First-principles data

silver magnesium aluminum telluride AgMg2AlTe4 in #121; r2SCAN+rVV10; volume: 31.8 Å³/atom
Mg2GeTe4 in #62; r2SCAN+rVV10; volume: 30.2 Å³/atom
ordered BiHf15.5Ti5.5O44 in #1; DFT (r2SCAN); volume: 11.1 Å³/atom
vanadium nitride V14N15 in #166; DFT (r2SCAN); volume: 8.5 Å³/atom
PdO2 (palladium(IV) oxide) in #164; r2SCAN+rVV10; volume: 11.1 Å³/atom
LaWSbO6 in #14; DFT-PBEsol; volume: 14.4 Å³/atom
gold indium antimonide Au4In3Sb3 in #156; DFT (r2SCAN); volume: 24.2 Å³/atom
LaTiO2N (LTON) in #24; DFT (r2SCAN); volume: 12.3 Å³/atom
La2Au in Pnma; DFT-PBEsol; volume: 28.9 Å³/atom
Sc19Ti13N32 in R32; DFT (r2SCAN); volume: 10.5 Å³/atom
silver lead ruthenium oxide AgPbRu2O7 in #74; DFT (r2SCAN); volume: 12.0 Å³/atom
ordered Mg0.75Cd0.25Te in #31; HSE06+D3; volume: 32.4 Å³/atom